First-principles data

* GaInY₂S₆ (P-6m2, #187): MACE-MPA-0+D3(BJ) (machine-learned potential) cell volume per atom 23 Å³ per atom